DFT results

Task: estimate the r²SCAN+rVV10 result for KZrPS₅ in C2/m.
Answer: splitting of the top two valence bands 0.02 eV

Task: estimate the r²SCAN+rVV10 result for Ba2SrAs2 in P21/c.
Answer: splitting of the top two valence bands 0.06 eV

Q: What does r²SCAN give for Ba₃In₂TeO₉ in Immm?
A: The splitting of the top two valence bands is 0.23 eV.

Q: What does r²SCAN give for Cu2ZrTe2Se in C2/m?
A: The splitting of the top two valence bands is 0.26 eV.

Q: What does r²SCAN give for RbNaOsO4 in I-4?
A: The splitting of the top two valence bands is 1.98 eV.

Q: What does r²SCAN give for KAg₂SbS₃ in P-1?
A: The splitting of the top two valence bands is 0.16 eV.

Q: What does r²SCAN+rVV10 give for BaSr(CN₂)I₂ in Cm?
A: The splitting of the top two valence bands is 0.20 eV.

Q: What does r²SCAN+rVV10 give for LiTl2AsBr6 in R-3?
A: The splitting of the top two valence bands is 0.10 eV.

Q: What does r²SCAN+rVV10 give for CdZn₃Te₄ in P-43m?
A: The splitting of the top two valence bands is 0.00 eV.

Task: estimate the r²SCAN result for SrMgF₄ in P2₁.
Answer: splitting of the top two valence bands 0.00 eV

Q: What does r²SCAN+rVV10 give for C₁₁H₁₇NO₃S in P-1?
A: The splitting of the top two valence bands is 0.01 eV.

Task: estimate the r²SCAN+rVV10 result for Zn₂GeBr₆ in C2/c.
Answer: splitting of the top two valence bands 0.10 eV

Task: estimate the r²SCAN result for Li₂ZnSnF₆ in R3.
Answer: splitting of the top two valence bands 2.24 eV

Task: estimate the r²SCAN+rVV10 result for PbThTe3 in P21/m.
Answer: splitting of the top two valence bands 0.59 eV

Q: What does r²SCAN give for Ca₂YNbO₆ in C2/m?
A: The splitting of the top two valence bands is 0.01 eV.

Task: estimate the r²SCAN+rVV10 result for C₁₄H₄Br₁₀ in P-1.
Answer: splitting of the top two valence bands 0.14 eV

Task: estimate the r²SCAN result for Tl₂BaCr₂O₈ in R-3m.
Answer: splitting of the top two valence bands 0.57 eV

Q: What does r²SCAN+rVV10 give for C₈H₁₀Cl₂O₂Ru in P-1?
A: The splitting of the top two valence bands is 0.12 eV.

Task: estimate the r²SCAN result for KPtAgH₆ in P312.
Answer: splitting of the top two valence bands 0.00 eV

Task: estimate the r²SCAN result for BiCuOS in P4/nmm.
Answer: splitting of the top two valence bands 0.00 eV

Q: What does r²SCAN+rVV10 give for C₅H₃BrN₂S in P2₁/c?
A: The splitting of the top two valence bands is 0.00 eV.

Q: What does r²SCAN+rVV10 give for C₃₀H₂₄N₆ in P-1?
A: The splitting of the top two valence bands is 0.01 eV.

Q: What does r²SCAN give for KPrP₄O₁₂ in C2/c?
A: The splitting of the top two valence bands is 0.04 eV.

Q: What does r²SCAN give for RbCo₅S₈ in C2/m?
A: The splitting of the top two valence bands is 0.12 eV.